HSE06 predicts that w-AlN:Dy with Dy at 33.3% of cation sites (stress-free, one quasi-random Al32Dy16N48 cell, single domain) (remark: not checked against measurements) has an elastic constant C11 of 256 GPa, an elastic constant C12 of 129 GPa, an elastic constant C13 of 120 GPa, an elastic constant C33 of 231 GPa and an elastic constant C44 of 76 GPa.